According to r2SCAN+rVV10//rev-vdW-DF2, the elementary step N2H4* → 2 NH2* over Ir(211) in the presence of 1.6 coadsorbed acac ligands per nm² (1.82 nm² cell, acac: acetylacetonate) (remark: the same calculation in rev-vdW-DF2 missed its lab check on clean surfaces' barriers; the layer has a lower arrangement that the search missed; the layer rearranges into a higher form than its reference, and a lower one may exist; the search may have missed a lower arrangement of the layer; any barrier to entering the layer is left out) has an E_a,app (from the gas-phase reactant) of -1.88 eV.

At the r2SCAN+rVV10//rev-vdW-DF2 level, the reaction CH3CH(CH3)OH* → CH3CH(CH2)OH* + H* on Ru(0001) precovered with 2.9 PF3 per nm² (1.02 nm² cell) (remark: the same calculation in rev-vdW-DF2 missed its lab check on clean surfaces' barriers; any barrier to entering the layer is left out) shows an E_a,app (from the gas-phase reactant) of -0.73 eV.

According to RPBE//rev-vdW-DF2, the reaction MoHCp(CO)3* → MoCp(CO)3* + H* on Mo(110) precovered with 11.4 O per nm² (A = 1.75 nm²) (remark: the layer has a lower arrangement that the search missed) has an E_a,app (from the gas-phase reactant) of 0.31 eV and a ΔΔE_TS (covered − clean, each vs. gas phase) of 3.19 eV.

According to r2SCAN+rVV10//rev-vdW-DF2, hydrogen loss from adsorbed H2O (H2O* → OH* + H*) on the Rh(211) slab carrying 1.7 preadsorbed C5H4Me groups per nm² (A = 1.78 nm²) (remark: the same calculation in rev-vdW-DF2 missed its lab check on clean surfaces' barriers; the layer has a lower arrangement that the search missed; counts from the reactant's rearranged layer; any barrier to entering the layer is left out; the slab's lower magnetic state isn't used) has an E_a,app (from the gas-phase reactant) of -0.03 eV.